Computed values

We ran r2SCAN+rVV10 on H2O adsorbed on a full inhibitor layer of trimethoxy(phenyl)silane (bound by SiPh(OMe)3 + H* → SiC8H11O2* + CH4O; 2.1 per nm²) on amorphous SiO$_{2}$ surface bearing 4.1 OH groups per nm² (simulation cell cross-section 1.45 nm²) (remark: one patch of a glass that a learned potential made; the slab has a lower form) and found that its minimum interatomic distance between O of the adsorbed molecule and H of the substrate surface is 1.76 Å, its minimum interatomic distance between H of the adsorbed molecule and O of the substrate surface is 1.76 Å and its net molecular charge in the adsorbed state (Bader partitioning) is 0.00 e.
We ran r2SCAN+rVV10 on tricarbonyl(trimethylenemethane)ruthenium adsorbed on Si(100)-(2×1), with one OH and one H on each dimer, and every OH on the same side of the row (1.18 nm² cell) and found that its minimum interatomic distance between O of the adsorbed molecule and H of the substrate surface is 2.20 Å.
When dicarbonyl(cyclopentadienyl)(ethyl)ruthenium adsorbed on model ruthenium native oxide, disordered RuO$_{2}$ on Ru(0001), OH density 3.8 per nm² (simulation cell cross-section 1.57 nm²) is calculated with r2SCAN+rVV10 (remark: one patch of a glass that a learned potential made), the minimum interatomic distance between O of the adsorbed molecule and H of the substrate surface is 2.25 Å and the net molecular charge in the adsorbed state (Bader partitioning) is 0.07 e.
When MoO2Cl2 adsorbed on a full inhibitor layer of (dimethylamino)trimethylsilane (bound by SiMe3(NMe2) + H* → SiC3H9* + C2H7N; 2.3 per nm²), less one molecule per cell, on rutile SnO$_{2}$(110) with 4.7 nm⁻² terminal OH and 4.7 nm⁻² bridging OH (simulation cell cross-section 1.29 nm²) is calculated with r2SCAN+rVV10 (remark: sensitive to the slab's thickness), the minimum interatomic distance between O of the adsorbed molecule and H of the substrate surface is 1.69 Å, the minimum interatomic distance between Mo of the adsorbed molecule and O of the substrate surface is 2.21 Å, the Δz of the precursor's Mo from the undisturbed layer's top heavy atom, positive above it is -0.8 Å and the net molecular charge in the adsorbed state (Bader partitioning) is -0.15 e.
We ran r2SCAN+rVV10 on tricarbonyl(trimethylenemethane)ruthenium adsorbed on Si$_{0.5}$Ge$_{0.5}$(100) with OH on each dimer's Si and H on its Ge, on alternate sides of the row (simulation cell cross-section 1.22 nm²) (remark: one random arrangement of the alloy) and found that its minimum interatomic distance between O of the adsorbed molecule and H of the substrate surface is 2.14 Å.
We ran r2SCAN+rVV10 on H2O adsorbed on a full inhibitor layer of ethanol (bound by EtOH → C2H5O* + ½ H2; 4.2 per nm²) on pristine Pt(111) (simulation cell cross-section 1.67 nm²) and found that its minimum interatomic distance between O of the adsorbed molecule and H of the substrate surface is 1.69 Å, its minimum interatomic distance between H of the adsorbed molecule and O of the substrate surface is 1.77 Å and its net molecular charge in the adsorbed state (Bader partitioning) is -0.04 e.
We ran r2SCAN+rVV10 on bis(acetylacetonato)dicarbonylruthenium adsorbed on wz-CoO(0001) with 5.7 bridging OH nm⁻², as a model of the native oxide on cobalt (simulation cell cross-section 1.40 nm²) (remark: a lower, reacted state exists) and found that its minimum interatomic distance between O of the adsorbed molecule and H of the substrate surface is 1.84 Å and its net molecular charge in the adsorbed state (Bader partitioning) is -0.05 e.
We ran r2SCAN+rVV10 on tricarbonyl(trimethylenemethane)ruthenium adsorbed on 4H-SiC(0001) surface with each outermost Si atom capped by a single H (simulation cell cross-section 0.98 nm²) (remark: on the hexagonally stacked one of this polytype's two terraces) and found that its minimum interatomic distance between O of the adsorbed molecule and H of the substrate surface is 2.75 Å and its net molecular charge in the adsorbed state (Bader partitioning) is -0.02 e.